* GaAlN2 (R3m), uniaxially strained by -0.5% along [11-20]: HSE06 hybrid DFT computed band gap 4.01 eV